First-principles data

When a free-standing (101)-oriented anatase TiO₂ film (I41/amd, 6 cation layers thick) (2×1, no adsorbates, 1 Mg_Ti + 1 V_O / 39 Å², dopants mid-film) is calculated with one-shot HSE06 on r2SCAN+rVV10 orbitals and geometries (remark: not checked against measurements; the k-mesh can miss a band edge), the ionisation energy (face with the higher vacuum level) is 8.48 eV and the ionisation energy (face with the lower vacuum level) is 8.41 eV.
We ran r2SCAN ΔSCF on an O atom (neighbours Zn at 2.00 Å (which has 3 O), Zn at 2.10 Å (4 O), In at 2.10 Å (4 O), In at 2.35 Å (5 O); 2.47 Å from the defect) at an O vacancy holding two H (charge 0; as two H on metals; the missing O was bonded to 1 In, 1 Ga and 1 Zn; nearest metals Ga at 1.8 Å, Zn at 1.9 Å, In at 2.2 Å, Ga at 3.2 Å and Ga at 3.5 Å) in a-In–Ga–Zn–O with cation ratio In:Ga:Zn = 3:2:1 (remark: not checked against measurements; a learned potential made the glass) and found that its core-level O 1s binding-energy shift (relative to its element's mean in the defect-free film) is 0.12 eV.
When an O atom (neighbours Ga at 1.83 Å (which has 4 O), Ga at 1.89 Å (4 O), Zn at 2.18 Å (5 O), In at 2.50 Å (6 O); 3.86 Å from the defect) at an O vacancy (charge +2; the missing O was bonded to 3 Ga; nearest metals Ga at 1.9 Å, Ga at 2.1 Å, Ga at 2.4 Å, Ga at 3.3 Å and Ga at 3.3 Å) in a-In–Ga–Zn–O with cation ratio In:Ga:Zn = 1:3:2 is calculated with HSE06 on r2SCAN geometries (remark: such values missed their lab check; a learned potential made the glass; includes a lasting rearrangement of the glass), the quadrupole coupling C_Q of ¹⁷O is 3.16 MHz and the field-gradient asymmetry η is 0.40.
We ran PBEsol on perovskite (SrHfO₃)_8 containing 1 substitutional Zn at Sr positions (stress-free cell, Pm, pseudocubic setting with a ≤ b ≤ c) (remark: the same calculation in r2SCAN+rVV10 missed its lab check) and found that its soft-mode frequency along a is 90 cm-1, its soft-mode frequency along b is 181 cm-1, its soft-mode frequency along c is 184 cm-1, its soft-mode share of the ionic permittivity along a is 0.10, its soft-mode share of the ionic permittivity along b is 0.28 and its soft-mode share of the ionic permittivity along c is 0.18.
When an O atom (neighbours Zn at 1.88 Å (which has 3 O), Ga at 1.94 Å (4 O), Zn at 2.04 Å (4 O), Zn at 2.22 Å (4 O); 2.75 Å from the defect) at an O vacancy (charge +2; the missing O was bonded to 4 Zn; nearest metals Zn at 2.1 Å, Zn at 2.6 Å, Zn at 2.8 Å, Zn at 2.9 Å and Ga at 3.5 Å) in a-In–Ga–Zn–O with cation ratio In:Ga:Zn = 1:3:6 is calculated with LAK with a full core hole on r2SCAN geometries (remark: such values missed their lab check; a learned potential made the glass), the shift of the onset of the O K-edge absorption (relative to the same atom without the defect) is -0.06 eV and the shift of the centroid of the O K-edge absorption (relative to the same atom without the defect) is -0.24 eV.
We ran DD-r2SCAN on interstitial H (Hᵢ) in C-type scandium oxide (net spin moment: 0 μB for charge +1, 1 μB for charge 0) (remark: one charge is never the lowest (negative U); one vibration describes it poorly; such values missed their lab check) and found that its Huang Rhys factor (charge +1, from the geometry of charge 0) is 54, its effective phonon energy (charge +1, along the +1/0 configuration coordinate) is 99 meV and its effective phonon energy (charge 0, along the +1/0 configuration coordinate) is 69 meV.
We ran r2SCAN molecular dynamics on the recoil ejection of HfBr2 from the surface of a-HfO₂ with OH at 6.7 per nm², then bromine-substituted (Br for OH, 6.7 per nm²) (HfBr₂ launched outward along the surface normal with 11.31 eV, all its atoms at one velocity, 2 Hf-O and 1 Hf-Br surface bonds, Hf 2.07 Å below the highest atom, 1.19 nm² cell at 0 K, single run, the outgoing fragment being the kicked atoms with any ligands still hanging on, minus any that broke away) (remark: may be off, as the trajectory didn't conserve energy well; a learned potential made the glass) and found that its magnetic moment within the departing fragment's atomic spheres (at 23.04 fs) is 0.00 μB, its magnetic moment within the departing fragment's atomic spheres (at 43.92 fs) is 0.00 μB, its magnetic moment within the departing fragment's atomic spheres (at 67.82 fs) is 0.00 μB, its magnetic moment within the departing fragment's atomic spheres (at 94.31 fs) is 0.00 μB, its magnetic moment within the departing fragment's atomic spheres (at 124.06 fs) is 0.00 μB and its magnetic moment within the departing fragment's atomic spheres (at 158.27 fs) is 0.00 μB.
When an O atom (bonded to 3 In; 3.00 Å from the defect) at an O vacancy with one H 2.3 Å away (charge -1; as H on metal; the missing O was bonded to 3 In; the metals nearest to the vacant site are In at 1.3 Å, In at 2.0 Å, In at 2.5 Å, In at 3.7 Å and In at 3.8 Å) in amorphous oxide of In and Ga in the atomic ratio 3:1 is calculated with r²SCAN (remark: such values missed their lab check; a learned potential made the glass; the structure isn't a minimum in HSE06; it may ionize in a larger cell; metals trap two of the electrons, and in HSE06 such forms are almost never as stable as charge +1), the quadrupole coupling C_Q of ¹⁷O is 5.67 MHz and the field-gradient asymmetry η is 0.05.
When an extra Mn atom in organosilicate glass (SiCOH) with two methyl groups to three Si (charge 0, mean over cells) is calculated with PBEsol on r2SCAN geometries (remark: not checked against measurements; the glass is a bond-switching model), the barrier to migrate 10 Å from its lowest site is 1.87 eV.
We ran LAK on r2SCAN geometries on an H atom (neighbours In at 1.86 Å (which has 5 O), In at 1.90 Å (5 O); nearest O at 2.35 and 2.46 Å) at an O vacancy with one H 4.0 Å away (charge 0; as H on metal; the missing O was bonded to 3 In and 1 Ga; the metals nearest to the vacant site are In at 1.8 Å, In at 1.9 Å, In at 2.5 Å, In at 3.3 Å and In at 3.4 Å) in amorphous In-Ga-Zn oxide (In:Ga:Zn = 4:1:1) (remark: not checked against measurements; a learned potential made the glass; it may ionize in a larger cell; this form is never the stable one in HSE06) and found that its isotropic ¹H hyperfine coupling is 14 MHz, its principal ¹H hyperfine value (smallest in size) is 12.8 MHz, its principal ¹H hyperfine value (middle in size) is 13.5 MHz and its principal ¹H hyperfine value (largest in size) is 15.8 MHz.
When AlN:Ca,Hf (16.7 and 16.7 cat%, respectively), layered hexagonal structure with the layers fixed flat (film constrained in plane to the (0001) net of the wurtzite phase, equibiaxial strain -1%, alloy modeled by one Al₃₂Ca₈Hf₈N₄₈ SQS) is calculated with HSE06 on r2SCAN+rVV10 geometries (remark: this method missed its lab check), the computed band gap (counting any defect levels) is 2.41 eV.
We ran rev-vdW-DF2 on the elementary step H₂O* → OH* + H* on O-covered Rh(211) with 7.5 preadsorbed O atoms per nm² (A = 1.07 nm²) (remark: this method missed its lab check on clean surfaces' barriers) and found that its activation barrier from the adsorbed reactant is 1.19 eV, its reverse activation barrier from the separately adsorbed products is 1.04 eV, its energy of the transition state relative to the gas-phase reactant is 0.63 eV and its energy of the transition state less that on the clean surface, both relative to the gas is 0.64 eV.
When a Ga atom (neighbours O at 1.88, 1.89, 1.91, 1.92 and 2.15 Å; nearest metal Ga at 2.96 Å) in amorphous In-Ga oxide (In:Ga = 2:1) (defect-free, quenched sample 7) is calculated with r2SCAN ΔSCF (remark: not checked against measurements; a learned potential made the glass), the core-level Ga 2p binding-energy shift (relative to its element's mean in the defect-free film) is -0.44 eV.
When an antiparallel bilayer of GaSe-type AlSe on HfSe2 in AbC BaaB stacking (sites lettered from the bottom, anions in capitals, strained to a common lattice) is calculated with r2SCAN+rVV10 (remark: not checked against measurements), the valence band maximum relative to the vacuum above (at Γ) is -5.883 eV, the share of the valence band maximum on layer 1 from the bottom is 100 %, the share of the valence band maximum on layer 2 from the bottom is 0.00 %, the conduction band minimum relative to the vacuum above (at M) is -4.972 eV, the share of the conduction band minimum on layer 1 from the bottom is 100 % and the share of the conduction band minimum on layer 2 from the bottom is 0.00 %.
When an S atom (bonded to H and C, and to Ta of the surface) of intact adsorbed BuSH on bare cubic TaN(100), distorted (coverage 0.65 per nm²) is calculated with PBEsol ΔSCF on r2SCAN+rVV10 geometries (remark: not checked against measurements; the thin slab distorts; the surface is metastable, as it has a lower form; the slab is probably too thin, so it may be 0.4 eV off), the core-level S 2p3/2 binding-energy shift (relative to S bonded to H and C in gaseous BuSH, after adding the adsorbate-free surface's work function) is -1.21 eV.
We ran PBEsol (partly with r2SCAN force constants) + T-matrix and Boltzmann transport on a F-on-P substitution (F_P) in cubic boron phosphide (BTE-RTA, T = 300 K, n_def = 1×10²⁰ cm⁻³, defect charge -1, spin moment 1 μB, off-site F, scattering by free carriers excluded) (remark: the same calculation in r2SCAN missed its lab check on dopants that give free carriers; leaves out scattering by the defect's spin or reorientation; from a small supercell, whose images affect the defect strongly) and found that its phonon frequency (below which 50% of the heat is carried) is 2.6 THz and its phonon mean free path (below which 50% of the heat is carried) is 810 nm.